Computed values

GGA-PBEsol gives Al(Zn) in trigonal Zr3Pt2PdZn3 (space group P31m, trigonal) (1 of 9 replaced) a substitution energy of -0.7 eV.
SG4 gives Mg substituting for In in In4PAsSb2 (space group I-42m) (1 in 16) (remark: doubtful) a substitution energy of -0.1 eV.
OFR2 gives Ti(Bi) in BGO (bismuth germanate) (1 of 8 replaced) (remark: doubtful: it includes the strain energy of another functional's geometry) a substitution energy of -2.8 eV.
r²SCAN predicts that Mo(Fe) in orthorhombic Sc3FeC3 (space group Cmcm, orthorhombic) (1 of 4 replaced) has a substitution energy of -0.4 eV.
r²SCAN gives As substituting for Pb in Yb2Au2Pb (space group P4/mbm) (1 in 6) (remark: doubtful) a substitution energy of -0.3 eV.
GGA-PBEsol gives a substitutional vanadium impurity at the Ti site (5-fold site) in titanium dioxide(B) (1 of 12 replaced) a substitution energy of 2.3 eV.
GGA-PBEsol gives N(O) (site 1 of 4) in orthorhombic Ba4Ru3O10 (space group Cmce, orthorhombic) (1 of 20 replaced) (remark: doubtful) a substitution energy of 2.0 eV.
GGA-PBEsol gives Li(Cu) (next to 4 Ag and 8 Al) in orthorhombic AgCu3Al12 (space group Fmmm, orthorhombic) (1 of 6 replaced) (remark: doubtful: it relaxed to a cell whose proportions differ from the given one's by over 8%) a substitution energy of -0.1 eV.